Simulation summary

| Crystal | System | Theory | Remark | Activation energy (Ea) relative to the adsorbed reactant state [eV] |
|---|---|---|---|---|
| the reaction AlH(CH3)2* → AlH(CH3)* + CH3* on Al-terminated RuAl(100) precovered with 13.0 F per nm² | 1.07 nm² cell | r²SCAN+rVV10//rev-vdW-DF2 | the same calculation in rev-vdW-DF2 missed its lab check on clean surfaces' barriers; the surface itself rearranges; the barrier may be too high, as the path starts above the reactants' lowest state; the saddle has no imaginary mode on a rigid slab; the layer rearranges into a higher form than its reference, and a lower one may exist; the saddle is mainly another motion than the bond's breaking | 1.09 |
| surface reaction RhCl(CO)2_ads → Rh(CO)2_ads + Cl_ads on Rh(211) with 10.3 × 10¹⁴ cm⁻² of preadsorbed B | in-plane cell area 1.07 nm² | optB88-vdW//rev-vdW-DF2 | the same calculation in rev-vdW-DF2 missed its lab check on clean surfaces' barriers; it may split as it lands | 0.34 |